DFT results

Crystal  System  Functional  Remark  Molecular adsorption energy (negative if bound) [eV]
bare Co(0001) surface  (1,3-cyclohexadiene)(p-cymene)ruthenium adsorbed, A = 1.47 nm² per cell  rev-vdW-DF2//r2SCAN+rVV10  this method missed its lab check on desorption; a lower, reacted state exists  -1.15
amorphous HfO2 with 6.7 F per nm²  MoCl5 adsorbed on a full inhibitor layer of (dimethylamino)trimethylsilane (bound by SiMe3(NMe2) + F* → C2H6N* + SiC3H9F; 2.5 per nm²), less one molecule per cell,, 1.19 nm² cell  r2SCAN+rVV10  not checked against measurements; one patch of a glass that a learned potential made; the slab has a lower form  -1.75
Si(100)-(2×1), with one NH2 and one H on each dimer, and every NH2 on the same side of the row  tetrakis(dimethylamido)hafnium adsorbed on a full inhibitor layer of butanethiol (bound by BuSH + NH2* → C4H9S* + NH3; 3.4 per nm²), less one molecule per cell,, 1.18 nm² cell  HSE06-D3(BJ)//r2SCAN+rVV10  not checked against measurements  -0.87
pristine TiN(100)  Mo(CO)6 adsorbed on a full inhibitor layer of ethanol (bound by EtOH → C2H5O* + ½ H2; 6.7 per nm²), A = 1.78 nm² per cell  r2SCAN+rVV10  not checked against measurements; its electronic state is in doubt  -0.35